Computed values

Q: What does r2SCAN ΔSCF on r2SCAN+rVV10 geometries give for an Al atom (in C2H6Al; bonded to 2 C, and to 3 Mo of the surface) of the adsorbed product of the step AlHMe2 → AlMe2* + H* on Mo(110) (clean surface) (0.89 nm⁻² coverage) (remark: not checked against measurements; the product may have lower forms)?
A: The core-level Al 2p3/2 binding-energy shift (relative to Al bonded to H and 2 C in gaseous AlHMe2, after adding the adsorbate-free surface's work function) is -2.93 eV, the initial-state part of the Al 2p3/2 shift (relative to Al bonded to H and 2 C in gaseous AlHMe2, after adding the adsorbate-free surface's work function) is 0.62 eV and the final-state (screening) part of the Al 2p3/2 shift (relative to Al bonded to H and 2 C in gaseous AlHMe2, after adding the adsorbate-free surface's work function) is -3.55 eV.

Q: What does r2SCAN ΔSCF on r2SCAN+rVV10 geometries give for a surface Al atom (bonded to F and 3 N; 1.7 Å below the adsorbate-free surface's top heavy atom) beside intact adsorbed HNMe2 on AlN(0001), with three F for every four top Al atoms (coverage 1.00 per nm²) (remark: its lab check passed, but had no case like this; the slab has an unscreened polarization field; the slab's own field lowers the top's lines by roughly 0.55 eV against the substrate's; a bond of the surface opens)?
A: The Al 2p3/2 relative binding energy (substrate line set to zero) is -0.27 eV and the initial-state contribution to the Al 2p3/2 core-level shift relative to the substrate peak is -0.68 eV.